DFT results

Task: estimate the r²SCAN result for MgCuGe (F-43m).
Answer: r2SCAN square-wire resistivity ρ (w = 8 nm, T = 300 K) 18.1 μΩ·cm

Q: What does r²SCAN give for the (001) face of Sn4SbPTe4 (#12)?
A: The electron work function is 4.0 eV.

Task: estimate the r²SCAN result for Sc3BeB5 (#189) (spin-orbit: if heavy).
Answer: ρ_ph(300 K) along the best-conducting direction (r2SCAN, SOC-corrected where applicable) 12.63 μΩ·cm, ratio of worst-direction to best-direction resistivity in r2SCAN, after any SOC correction 1.15, Ziman resistivity ρ_e-ph at T = 77 K 0.47 μΩ·cm, (1/ρ)(dρ/dT) of the phonon-limited resistivity at 300 K in r2SCAN with any SOC correction 0.534 % per K, τ_Drude (300 K, r2SCAN, SOC-corrected where applicable) 16.6 fs and unscreened plasma frequency (r2SCAN, spin-orbit corrected where applicable) 4.61 eV

Task: estimate the r2SCAN+U result for Cu2TiTa3O11 (#9).
Answer: energy above the lowest-energy combination of other phases 84 meV per atom

Q: What does r2SCAN+U give for Ti5O9 (P-1)?
A: The ρ_calc is 4.25 g/cm^3 and the energy above the lowest-energy combination of other phases is 2 meV per atom.
Experimentally, Ti5O9 (P-1) has a density of 4.31 g/cm³ (triclinic, X-ray density).

Task: estimate the r2SCAN+U result for MgNiO2 (#166).
Answer: ρ_calc 5.18 g/cm^3 and energy above the lowest-energy combination of other phases 15 meV per atom

Q: What does Meep, on r2SCAN with the gap of HSE06 give for brannerite-type CdV2O6 (C2/m) (gap: HSE06, wavelength: 193, period: 100, width: 30, height: 150)?
A: The wire-grid PER at 193 nm is 42.6 dB and the transmission of the wire grid at 193 nm is 29 %.

Q: What does Boltzmann equation in PET-MAD, on a structure that the potential relaxed and DFT didn't give for TiNb3O6 (R-3) (temperature: 300, grain: 50)?
A: The orientationally averaged lattice thermal conductivity κ_lat with grain-boundary scattering (d = 50 nm, T = 300 K, ML potential, BTE) is 3.48 W m⁻¹ K⁻¹.

Q: What does r2SCAN+rVV10 give for B3ON2H (Cm)?
A: The magnetization M is 0.0 μB per atom.

Q: What does r2SCAN+rVV10 give for Rb3Ag2GaS4 (#14)?
A: The magnetization M is 0.0 μB per atom.

Task: estimate the PBEsol+U, of the electrons alone, at long wavelengths result for RbMnZrF7 (Cmcm).
Answer: refractive index 1.545 and birefringence 0.015

Q: What does HSE06 give for BaTb2S4 (Pnma) (remark: 4f levels left out)?
A: The theoretical minimum direct energy gap is 2.57 eV and the bandgap calculated with spin–orbit coupling (SOC) is 2.55 eV.

Task: estimate the r²SCAN result for Y4Zr3O12 (#2).
Answer: G 81 GPa and Young's modulus of elasticity 210 GPa

Q: What does r2SCAN+rVV10 give for Pb25Mg7Se8S24 (#160)?
A: The K_0 is 58 GPa.

Q: What does r²SCAN give for TaNbV4 (#216)?
A: The maximum on-site magnetic moment is 0.04 μ_B, the J_s is 0.04 T and the magnitude of the spin polarisation of the Fermi-level density of states is 19 %.

Task: estimate the r2SCANh result for Bi2Ti3O9 (#158).
Answer: theoretical minimum direct energy gap 3.68 eV, bandgap calculated with spin–orbit coupling (SOC) 3.58 eV, ρ_calc 6.65 g/cm^3 and energy above the lowest-energy combination of other phases 78 meV per atom